Within the study of a defect (r2SCAN, against HSE06's band edges), Be_B in chalcopyrite CuBSe₂ (space group I-42d) is found to have a dopant defect formation energy with EF at the centre of the gap of -0.69 eV.
Ca_Nd in Nd₃TaO₇ (space group C222₁) was studied in the study of a defect (r2SCAN, against HSE06's band edges, with one trapped carrier's self-interaction removed), where its dopant defect formation energy with EF at the centre of the gap equals -0.18 eV.
Within the study of a defect (r2SCAN, against HSE06's band edges), Zr_Ta in Ca₄Ta₆O₁₉ (space group I23) is found to have a dopant defect formation energy with EF at the centre of the gap of 0.36 eV.
Within the study of a defect (r2SCAN+rVV10, against HSE06's band edges), Ca_Er in TlErTe₂ (space group R-3m) is found to have a dopant defect formation energy with EF at the centre of the gap of -0.78 eV.
Ga_Ge in ordered Cd₀.₅Zn₀.₅GeP₂ (space group I-4) was studied in the study of a defect (r2SCAN, against HSE06's band edges), where its dopant defect formation energy with EF at the centre of the gap equals 0.08 eV.
Within the study of a defect (r2SCAN, against HSE06's band edges), B_C in C (carbon) (space group Fd-3m) is found to have a dopant defect formation energy with EF at the centre of the gap of -0.51 eV.
Mg_Sc in perovskite lanthanum scandate was studied in the study of a defect (r2SCAN, against HSE06's band edges, with one trapped carrier's self-interaction removed), where its dopant defect formation energy with EF at the centre of the gap equals -0.73 eV.
Zn_Ga in ordered Ga₀.₇₅Al₀.₂₅N (space group Pm) was studied in the study of a defect (r2SCAN, against HSE06's band edges, with one trapped carrier's self-interaction removed), where its dopant defect formation energy with EF at the centre of the gap equals 1.45 eV.
Within the study of a defect (r2SCAN, against HSE06's band edges), Mg on Sc's site in scheelite-type ScVO4 (space group I41/a) is found to have a dopant defect formation energy with EF at the centre of the gap of 1.03 eV.
Within the study of a defect (r2SCAN, against HSE06's band edges), Be_Al in ordered AlSb₀.₁₂₅As₀.₈₇₅ (space group F-43m) is found to have a dopant defect formation energy with EF at the centre of the gap of 0.33 eV.
Within the study of a defect (r2SCAN, against HSE06's band edges, with one trapped carrier's self-interaction removed), Li_Zn in perovskite zinc metagermanate (space group Pnma) is found to have a dopant defect formation energy with EF at the centre of the gap of 0.67 eV.
Within the study of a defect (r2SCAN, against HSE06's band edges), Be_Al in YAl₃N₄ (space group Cm) is found to have a dopant defect formation energy with EF at the centre of the gap of 1.07 eV.
Ca_Dy in TlDyS₂ (space group R-3m) was studied in the study of a defect (r2SCAN+rVV10, against HSE06's band edges), where its dopant defect formation energy with EF at the centre of the gap equals -0.62 eV.
Li on Zn's site in wurtzite ZnO (space group P63mc) was studied in the study of a defect (r2SCAN, against HSE06's band edges, with one trapped carrier's self-interaction removed), where its dopant defect formation energy with EF at the centre of the gap equals 0.76 eV.
Sc_Zr in ZrSnO₄ (space group Cmmm) was studied in the study of a defect (r2SCAN, against HSE06's band edges, with one trapped carrier's self-interaction removed), where its dopant defect formation energy with EF at the centre of the gap equals 0.46 eV.
Within the study of a defect (r2SCAN, against HSE06's band edges, with one trapped carrier's self-interaction removed), Li_Mg in wurtzite-derived Mg₂PN₃ is found to have a dopant defect formation energy with EF at the centre of the gap of -0.10 eV.
Within the study of a defect (r2SCAN+rVV10, against HSE06's band edges, with one trapped carrier's self-interaction removed), Na_Sr in Sr₃Ge₂Se₇ (space group P2₁/c) is found to have a dopant defect formation energy with EF at the centre of the gap of -0.20 eV.
Zr_Ta in Ta₉VO₂₅ (space group I-4) was studied in the study of a defect (r2SCAN, against HSE06's band edges), where its dopant defect formation energy with EF at the centre of the gap equals 0.85 eV.